Compound & Space group & System & Functional & Density of electronic states g(E) within roughly 0.2 eV on either side of the Fermi level [states/eV per atom] & Strain energy [meV atom⁻¹] & Applied uniaxial stress (σ > 0 for tension) [GPa] \\
\hline
ScHfCu2 & P4/mmm, #123 & +1% [100] uniaxial strain & DFT (r2SCAN) & 0.944 & 0.426 & 0.753 \\